vdW-DF3-opt1 gives tetragonal KNaMgTe$_{2}$ (space group I-4m2) a ΔH$_{f}$ of -0.96 eV/atom.
When ZrSi (Pnma) is measured, the formation enthalpy is -35.3 kcal/mol (B27, 298 K). GGA-PBEsol gives alpha-ZrSi (space group Pnma) a ΔH$_{f}$ of -1.03 eV/atom.
SevenNet-l3i5 (machine-learned potential) gives tetragonal K$_{2}$NaOI (space group P4/mmm) a ΔH$_{f}$ of -1.30 eV/atom.
GAM gives cubic NiCuGaAl (space group F-43m) a ΔH$_{f}$ of -0.44 eV/atom.
PET-MAD-S 1.6 (machine-learned potential) gives trigonal ordered In$_{0.25}$Ga$_{0.5}$Al$_{0.25}$Sb (space group P3m1) a ΔH$_{f}$ of -0.22 eV/atom.
MS1 predicts that NaLi2Se2S7 (space group Imm2) (remark: doubtful: it includes the strain energy of another functional's geometry) has a ΔH$_{f}$ of -0.41 eV/atom.
GGA-PBEsol predicts that orthorhombic Nb$_{5}$Pt (space group Cmmm) has a ΔH$_{f}$ of -0.25 eV/atom.
GGA-PBEsol gives rhombohedral V$_{2}$IrC (space group R-3m) a ΔH$_{f}$ of -0.58 eV/atom.
MACE-MPA-0 (machine-learned potential) gives Rb2TeCl4I2 (space group I4/m) a ΔH$_{f}$ of -1.27 eV/atom.
PBEsol+D3(BJ) predicts that trigonal Mg$_{2}$Al$_{2}$Se$_{3}$Te$_{2}$ (space group P-3m1) has a ΔH$_{f}$ of -0.86 eV/atom.
PET-OMat-S (machine-learned potential) gives rhombohedral FeAlH$_{6}$ (space group R-3) a ΔH$_{f}$ of 0.18 eV/atom.
r2SCAN+D3(BJ)-ATM gives orthorhombic ordered Cd$_{0.4}$Zn$_{0.6}$S$_{0.6}$Se$_{0.4}$ (space group Imm2) a ΔH$_{f}$ of -0.87 eV/atom.
rMS-RPBEl predicts that cubic Hf$_{2}$NbPt (space group Fm-3m) has a ΔH$_{f}$ of -0.53 eV/atom.
GGA-PBEsol gives ZrTiZn (space group P4/mmm) a ΔH$_{f}$ of -0.15 eV/atom.
r²SCAN predicts that orthorhombic CsRb$_{2}$AgF$_{4}$ (space group Imm2) has a ΔH$_{f}$ of -2.41 eV/atom.
HSE06 gives La2In3Sn (space group Cm) a ΔH$_{f}$ of -0.68 eV/atom.
PBEsol+D3 predicts that cubic NaSrSb (space group F-43m) has a ΔH$_{f}$ of -0.81 eV/atom.
PET-MAD-S 1.6 (machine-learned potential) predicts that orthorhombic ordered Nb$_{3}$Mo$_{0.5}$W$_{1.5}$ (space group Amm2) has a ΔH$_{f}$ of -0.03 eV/atom.
r²SCAN gives trigonal ordered Sn$_{0.5}$Si$_{0.125}$Ge$_{0.375}$ (space group P3m1) a ΔH$_{f}$ of 0.06 eV/atom.
BEEF-vdW gives cubic Nb$_{3}$As (space group Pm-3n) a ΔH$_{f}$ of -0.35 eV/atom.
r²SCAN gives tetragonal Ca$_{4}$PbO$_{5}$ (space group I4/m) a ΔH$_{f}$ of -2.76 eV/atom.
vdW-DF-cx predicts that monoclinic SbInTe$_{3}$ (space group P2$_{1}$/m) (remark: doubtful: it includes the strain energy of another functional's geometry) has a ΔH$_{f}$ of -0.17 eV/atom.
optB86b-vdW gives tetragonal MgGa$_{2}$SnAs$_{4}$ (space group I-42m) a ΔH$_{f}$ of -0.29 eV/atom.
GGA-PBEsol predicts that tetragonal HfTiPdCu (space group P4mm) has a ΔH$_{f}$ of -0.39 eV/atom.